DFT-PBE gives CoNa5SO2 (space group P4/mmm) (-1% biaxial strain in the (001) plane) a strain perpendicular to the (001) plane of 0.440 %.
DFT-PBEsol predicts that ZrNbN2 (space group P4/mmm) (-1.5% biaxial strain in the (001) plane) has a strain perpendicular to the (001) plane of 0.605 %.
DFT-PBEsol gives Ru7Ti2Ta5 (space group P4/mmm) (+0.75% biaxial strain in the (001) plane) a strain perpendicular to the (001) plane of -1.034 %.
DFT-PBEsol gives InAgSe2 (space group P4/nmm) (+3% biaxial strain in the (001) plane) a strain perpendicular to the (001) plane of -3.330 %.
DFT-PBE gives SnS2 (space group I-42d) (+2.4% biaxial strain in the (001) plane) a strain perpendicular to the (001) plane of -2.539 %.
DFT-PBEsol gives MoW3O12 (space group P4/mmm) (-0.5% biaxial strain in the (001) plane) a strain perpendicular to the (001) plane of 0.073 %.
DFT-PBE predicts that BiCd2Ba2AsF2 (space group P4mm) (-1% biaxial strain in the (001) plane) has a strain perpendicular to the (001) plane of 1.151 %.
DFT-PBEsol predicts that MnFe2Ni3 (space group P4/mmm) (-0.5% biaxial strain in the (001) plane) has a strain perpendicular to the (001) plane of 0.499 %.